According to r²SCAN+rVV10, the reaction N-Zr(NH2)(NMe2)2* + NH3 → N-Zr(NH2)2(NMe2)* + HNMe2 (co-reactant's ligand exchange; following N-H* + Zr(NMe2)4 → N-Zr(NMe2)3* + HNMe2 and then N-Zr(NMe2)3* + NH3 → N-Zr(NH2)(NMe2)2* + HNMe2; the grafted Zr is bonded to one NH and one NH2 of the surface) on β-Si3N4(0001) functionalized with 6.0 NH2 and 6.0 NH per square nanometer (1.50 nm² surface cell) has a newly formed Zr–N bond distance in the final state of 2.07 Å.